crystal, system, theory, remark, "mean adsorption energy per N atom (N taken from gaseous NH3 minus 3/2 H2, negative if exothermic) [eV]"
a layer of atomic N on the Ni/Si-terminated NiSi(010) surface, "axes b < a < c, 5.2 N atoms/nm²", rev-vdW-DF2, this method missed its lab check on pure metals, -0.20
N-atom adlayer on NiAl(100) (Al-terminated), 4.5 N/nm², rev-vdW-DF2, this method missed its lab check on pure metals; the clean slab may be magnetic, -0.54